First-principles data

formula, case, theory, remark, lattice constant along the metal-oxygen chain axis [Å], lattice constant along the halogen-bridged axis [Å], vertical distance between the topmost and bottommost atoms [Å], metal dimerization (long minus short metal-metal distance across the halogen bridges) [Å], 2D stress along the metal-oxygen chain axis (positive if tensile) [N/m], 2D stress along the halogen-bridged axis (positive if tensile) [N/m]
"2D NbOI2 (monolayer, NbOI2 prototype)", "at -4% biaxial strain, relaxed from a polar start", r2SCAN meta-GGA, not checked against measurements; it has no polar well, 3.759, 7.248, 4.66, 1.200, -8.36, -3.43